First-principles data

DFT (r2SCAN) gives a (100)-oriented surface of monoclinic Mg3Pt7 (space group #12) (20.8 Å film) an electronic density of states near the Fermi level (within about 0.2 eV) of 0.595 states/eV per atom.

hybrid DFT (HSE06) predicts that a thin film exposing the (100) face of CaMgPd (about 14 Å thick, with Cd for the outermost Mg) has an electronic density of states near the Fermi level (within about 0.2 eV) of 0.343 states/eV per atom.

DFT (PBEsol) predicts that a (001)-oriented surface of orthorhombic CuPtSb (space group #64) (6.4 Å film) has an electronic density of states near the Fermi level (within about 0.2 eV) of 0.462 states/eV per atom.

DFT (PBEsol) gives a (100)-oriented surface of tetragonal TaRhNiCu (space group #119) (3.8 Å film) an electronic density of states near the Fermi level (within about 0.2 eV) of 1.020 states/eV per atom.

DFT (r2SCAN) gives a (10-11)-oriented surface of AlB2-type tantalum diboride (16.6 Å film) an electronic density of states near the Fermi level (within about 0.2 eV) of 0.253 states/eV per atom.

HISS gives the (110) surface of Sr3YZn4 (space group P4/mmm) (5.3 Å film) (remark: doubtful) an electronic density of states near the Fermi level (within about 0.2 eV) of 0.638 states/eV per atom.

DFT (PBEsol) gives the (10-10) surface of Hf3IrAl3Si2 (space group P-62m) (22.7 Å film) an electronic density of states near the Fermi level (within about 0.2 eV) of 0.604 states/eV per atom.

mBEEF gives a (100)-oriented surface of tetragonal Ir2PdSi2 (space group #127) (10.5 Å film) an electronic density of states near the Fermi level (within about 0.2 eV) of 0.458 states/eV per atom.

BLYP gives the (110) surface of HfPdCu (space group I4mm) (9.5 Å film) an electronic density of states near the Fermi level (within about 0.2 eV) of 0.514 states/eV per atom.

HSE12+SOC predicts that a two-dimensional structure of monoclinic TaWS3Se (space group #6) (1 layer) has an electronic density of states near the Fermi level (within about 0.2 eV) of 0.228 states/eV per atom.

BEEF-vdW predicts that the (110) surface of Sr3Mg2Al4 (space group C2/m) (8.8 Å film) has an electronic density of states near the Fermi level (within about 0.2 eV) of 0.587 states/eV per atom.

DFT (r2SCAN) predicts that tetragonal IrRhCoAl3 (space group #99) has an electronic density of states near the Fermi level (within about 0.2 eV) of 0.208 states/eV per atom, a spin polarisation near the Fermi level of 42.10 % and a largest local magnetic moment (spin contribution) of 0.692 Bohr magnetons.

hybrid DFT (HSE06) predicts that a (10-10) film of MgLaPd2Ge2 (about 8 Å thick (on the ordered crystal's own axes), with Ag for the outermost Pd) (remark: doubtful) has an electronic density of states near the Fermi level (within about 0.2 eV) of 0.513 states/eV per atom.

HISS predicts that the (10-11) surface of Au4Zn (space group R-3m) (10.0 Å film) has an electronic density of states near the Fermi level (within about 0.2 eV) of 0.285 states/eV per atom.

GAM predicts that a (100)-oriented surface of monoclinic Fe2Pd8Al (space group #12) (6.6 Å film) has an electronic density of states near the Fermi level (within about 0.2 eV) of 0.697 states/eV per atom, a spin polarisation near the Fermi level of -48.94 % and a largest local magnetic moment (spin contribution) of 3.441 Bohr magnetons.

DFT (r2SCAN) predicts that the (100) surface of HfPd2Cu (space group I4/mmm) (7.9 Å film) has an electronic density of states near the Fermi level (within about 0.2 eV) of 0.844 states/eV per atom.

HSEsol gives a (001)-oriented surface of orthorhombic Au6Ag5In (space group #71) (12.2 Å film) (remark: doubtful) an electronic density of states near the Fermi level (within about 0.2 eV) of 0.274 states/eV per atom.

SOGGA gives a (001)-oriented surface of orthorhombic YCoAl2 (space group #63) (3.5 Å film) (remark: doubtful) an electronic density of states near the Fermi level (within about 0.2 eV) of 1.029 states/eV per atom.

hybrid DFT (HSE06) predicts that a (11-20)-oriented surface of hexagonal Ti4InGeC2 (space group #187) (4.6 Å film) has an electronic density of states near the Fermi level (within about 0.2 eV) of 0.369 states/eV per atom.

BEEF-vdW gives a (100) film of CrP2 (about 7 Å thick, with Mo for the outermost Cr) an electronic density of states near the Fermi level (within about 0.2 eV) of 0.535 states/eV per atom.

hybrid DFT (HSE06) predicts that a (10-10)-oriented surface of Mo2GaC MAX phase (space group #194) (13.1 Å film) has an electronic density of states near the Fermi level (within about 0.2 eV) of 0.546 states/eV per atom.

DFT (PBEsol) predicts that a (100)-oriented surface of tetragonal Mg2Ir2Si (space group #127) (12.2 Å film) has an electronic density of states near the Fermi level (within about 0.2 eV) of 0.429 states/eV per atom.

DFT (PBEsol) predicts that a (110) film of Y3Zn2Ga (about 8 Å thick, with Sn for the outermost Ga) has an electronic density of states near the Fermi level (within about 0.2 eV) of 0.824 states/eV per atom.

MS-B86bl gives a thin film exposing the (100) face of HfPt2Cu (about 8 Å thick ({110} on the underlying tetragonal axes), with Li for the outermost Cu) an electronic density of states near the Fermi level (within about 0.2 eV) of 0.736 states/eV per atom.

MGGAC gives a (10-10)-oriented surface of hexagonal Nb2RuAl3 (space group #194) (4.5 Å film) an electronic density of states near the Fermi level (within about 0.2 eV) of 0.454 states/eV per atom.

DFT (PBEsol) gives a (110)-oriented surface of tetragonal cerium disilicide (space group #141) (5.7 Å film) (remark: doubtful: the average over energy may be far from the value at the Fermi level itself, and can even change the other way) an electronic density of states near the Fermi level (within about 0.2 eV) of 2.392 states/eV per atom.

DFT (LDA) gives monoclinic Ca3Pd2As4 (space group #12) an electronic density of states near the Fermi level (within about 0.2 eV) of 0.329 states/eV per atom.

optB88-vdW gives a (110)-oriented surface of tetragonal ordered Ag2Te0.5Se2.5 (space group #87) (18.5 Å film) an electronic density of states near the Fermi level (within about 0.2 eV) of 0.507 states/eV per atom.

DFT (LDA) predicts that a (110)-oriented surface of tetragonal Ti3Cu2Ga (space group #123) (7.9 Å film) has an electronic density of states near the Fermi level (within about 0.2 eV) of 1.326 states/eV per atom.

DFT (PBEsol) gives a (10-10)-oriented surface of hexagonal Y3PdZn3Si2 (space group #189) (11.7 Å film) an electronic density of states near the Fermi level (within about 0.2 eV) of 0.548 states/eV per atom.

r²SCAN+SOC predicts that a (100)-oriented surface of tetragonal SrRuRhP2 (space group #119) (3.9 Å film) (remark: doubtful) has an electronic density of states near the Fermi level (within about 0.2 eV) of 0.613 states/eV per atom.

DFT (LDA) predicts that a (100)-oriented surface of tetragonal Cu8As (space group #139) (7.7 Å film) has an electronic density of states near the Fermi level (within about 0.2 eV) of 0.235 states/eV per atom.